Simulation summary

iridium monosilicide (IrSi) (Pnma), Pd diffusing by the vacancy mechanism, Ir-substitutional, in a pair with V_Ir, axes chosen so that c > a > b by r2SCAN (remark: this method missed its lab check; an upper bound) => activation energy of diffusion at a fixed vacancy concentration 3.10 eV
silicon (Si), substitutional S, defect charge +2, local symmetry Td by PBEsol at r2SCAN's lattice => mean distance from S to 4 Si neighbours (for the defect's S, 64-site cell, one k-point) 2.424 Å
substitutional C on an O site near the amorphous Al$_2$O$_3$/amorphous InGaZnO$_4$ interface, 1.2 Å from interface 1 on the amorphous InGaZnO$_4$ side by HSE06 (remark: one site in one model; one charge is only metastable; a nearby site is lower; a lower state of another sort isn't counted; includes a wider rearrangement of the stack; an unsure charge correction; its depth differs with its charge; this method missed its lab check) => transition level above valence band of amorphous InGaZnO4 (+6/+5) 4.53 eV
zero-bias junction of FE Hf$_{0.5}$Zr$_{0.5}$O$_2$(001) (Pca2_1) with B-terminated TiB$_2$(0001) on both sides, ferroelectric: ordered alloy, 8 cation layers, single domain, electrodes: AlB$_2$-type TiB$_2$ strained to the ferroelectric, interfaces: abrupt, polarization reference: cubic fluorite by LDA on r2SCAN+rVV10 geometries (remark: not checked against measurements) => out-of-plane electric field in the film (negative if it opposes the polarization) 5.4 MV/cm
gaseous Mo(vtms)(CO)4, name: tetracarbonyl(vinyltrimethylsilane)molybdenum by G0W0@ωB97X-D3(BJ)//ωB97X-D3(BJ) (remark: not checked against measurements; a structure keeps a stray imaginary mode) => binding energy of occupied level 19 (counted from the highest, with levels of like energy grouped) 19.4 eV, binding energy of occupied level 20 (counted from the highest, with levels of like energy grouped) 22.5 eV, binding energy of occupied level 21 (counted from the highest, with levels of like energy grouped) 23.4 eV, binding energy of occupied level 22 (counted from the highest, with levels of like energy grouped) 24.4 eV, binding energy of occupied level 23 (counted from the highest, with levels of like energy grouped) 33.6 eV, binding energy of occupied level 24 (counted from the highest, with levels of like energy grouped) 34.2 eV
sapphire (alumina), pair made of O-site Cl and Al-site Mg, charge +1, spin 1/2, about C1 symmetry, nucleus: Mg with 4 O at 1.86 to 2.22 Å and 1 Cl at 2.32 Å, part of the defect, 2.62 Å from the atom with the most spin by PBEsol on HSE06 geometries (remark: this charge is never the stable one; the isotropic part lacks core polarization) => isotropic ²⁵Mg hyperfine coupling a 0.60 MHz, axial ²⁵Mg hyperfine coupling b (A∥ = a + 2b) -0.15 MHz
gaseous BCl2(OiPr), name: dichloro(isopropoxy)borane by binary-encounter-Bethe (BEB) theory on G0W0 levels//ωB97X-D3(BJ) (remark: not checked against measurements) => electron-impact ionization rate coefficient (Maxwellian electrons, kT = 2 eV) 2.3e-16 m³/s, electron-impact ionization rate coefficient (Maxwellian electrons, kT = 3 eV) 2.5e-15 m³/s, electron-impact ionization rate coefficient (Maxwellian electrons, kT = 5 eV) 2e-14 m³/s, electron-impact ionization rate coefficient (Maxwellian electrons, kT = 10 eV) 1.2e-13 m³/s
bulk CuCl crystal (F-43m), etch reaction CuCl(s) + HBr(g) → CuBr(g) + HCl(g) by ωB97M-V//r2SCAN+rVV10 (remark: only r2SCAN+rVV10 has a lab check's verdict) => overall reaction energy per atom removed 2.10 eV
rutile TiO2 (P42/mnm), Mo on Ti's site, net spin 1 μB at charge +1 and 2 μB at charge 0 by r2SCAN (remark: depends on the cell's size; the host also self-traps holes; from an extrapolated curve; such barriers missed their lab check, and real ones can be far lower) => Marcus capture barrier (hole capture at charge 0) 0.65 eV
Be and Si co-doped wurtzite AlN (8.33% and 8.33% of cation sites, respectively), stress-free, single Al$_{40}$Be$_4$Si$_4$N$_{48}$ special quasirandom structure, lowest-barrier path found without constraints for polarization reversal in 48 formula units by LDA (remark: not checked against measurements) => switching barrier 80.2 meV per formula unit
the reaction Al(CH3)2F* → Al(CH3)F* + CH3* on Al-terminated Ni2Al3(10-11) by harmonic transition-state theory on rev-vdW-DF2 (remark: this method missed its lab check on barriers) => log10 of the forward rate constant in s⁻¹ (200 °C) 9.6, log10 of the forward rate constant in s⁻¹ (300 °C) 10.0, log10 of the forward rate constant in s⁻¹ (400 °C) 10.3, log10 of the backward rate constant in s⁻¹ (300 °C, per site at unit coverages) 8.1, log10 of the reaction probability per collision from the gas (300 °C) 0.0
InGaZnO$_4$ in a low-density amorphous state at 5.53 g/cm³, In atom (bonded to 5 O; to 6 O without the defect; 3.74 Å from the defect) at interstitial H (charge +1; as a hydroxyl; nearest metals In at 2.5 Å, In at 2.6 Å, Ga at 2.9 Å, In at 3.2 Å and In at 3.5 Å) by LAK on r2SCAN geometries (remark: such values missed their lab check, which had only other elements; a learned potential made the glass) => quadrupole coupling C_Q of ¹¹⁵In -348 MHz